Calculated properties

Compound; Symmetry; System; Method; Remark; Result
ZrTi4N5; No. 87; substitutional C on the N site (next to 5 Ti and 1 Zr), 1 of 15 replaced; GGA-PBEsol; -; substitution energy 1.83 eV
MnPd4(110); No. 87; film thickness 4.3 Å; GGA-PBEsol; not the ground state; calculated band gap 0.00 eV
LaYCu2; Fm-3m; -; AM05; -; density of states within about 0.4 eV of the Fermi level 0.918 states/eV per atom
Ag3TaSe2Te2; No. 35; substitutional Br on the Te site, 1 of 8 replaced; GGA-PBEsol; -; "calculated widest gap near the Fermi level 0.982 eV; calculated gap between filled and empty levels 0.062 eV"
cubic thallium manganese chloride; -; neutral Li interstitial, 30-atom cell, chemical potentials of the pure elements; r²SCAN; -; formation energy 0.26 eV
Zr2CoGa; No. 11; -; PET-OMat-S (machine-learned potential); doubtful: it relaxed to a cell whose proportions differ from the given one's by over 8%; lowest optical phonon at the zone centre (negative if imaginary) 85.59 cm⁻¹
VRh3; P63/mmc; (0001) surface, 10.7 Å film; GGA-PBEsol; -; work function 5.12 eV
La7Rh3; No. 186; substitutional Y on the La site (site 2 of 3), 1 of 28 replaced; r²SCAN; -; calculated gap between filled and empty levels 0.000 eV